PBEsol on HSE06 geometries gives Zn on Al's site next to a vacancy of Al in α-Al2O3 in R-3c (charge -2, spin 1, about C1 symmetry, nucleus: Zn with 6 O at 1.93 to 2.20 Å, part of the defect, 3.75 Å from the atom with the most spin) a CQ(⁶⁷Zn) of 17.3 MHz and a Voronoi spin population of the atom of 0.062 electrons.
r²SCAN on HSE06 geometries gives copper substituting for zinc neighboring sulfur substituting for oxygen in wurtzite ZnO (charge +2, spin 1/2, about C1 symmetry, nucleus: Zn with 4 O at 1.91 to 2.03 Å and 1 Cu at 2.59 Å, 2.59 Å from the atom with the most spin) (remark: the sign means little, as η is near 1) a CQ(⁶⁷Zn) of 15.6 MHz.
DD-PBE0 on HSE06 geometries gives iron substituting for gallium neighboring zinc substituting for gallium in beta-Ga₂O₃ in C2/m (charge 0, spin 2, on the Ga site with 4 O at a mean 1.84 Å and the Ga site with 6 O at a mean 2.00 Å, about C1 symmetry, nucleus: Zn with 4 O at 1.90 to 2.03 Å, part of the defect, 3.37 Å from the atom with the most spin) a CQ(⁶⁷Zn) of 22.6 MHz and a Voronoi spin population of the atom of 0.003 electrons.
HSE06 gives nitrogen substituting for oxygen neighboring nitrogen substituting for oxygen in InGaZnO₄ in P2/m (Ga and Zn ordered in rows, charge +2, spin 1, on the O site with 2 Ga and 2 Zn at a mean 1.99 Å and the O site with 3 In and 1 Zn at a mean 2.12 Å, about C1 symmetry, nucleus: Zn with 3 O at 1.89 to 2.02 Å and 2 N at 2.01 to 2.19 Å, 2.01 Å from the atom with the most spin) (remark: the ground state is unsure) a CQ(⁶⁷Zn) of -29.5 MHz, an electric field gradient asymmetry parameter of 0.85, a Voronoi spin population of the atom of 0.037 electrons, a s contribution to the site's PAW-sphere spin magnetisation of -0.006 electrons, a net p-electron spin within the atom's projector augmented-wave sphere of 0.002 electrons and a d contribution to the site's PAW-sphere spin magnetisation of 0.032 electrons.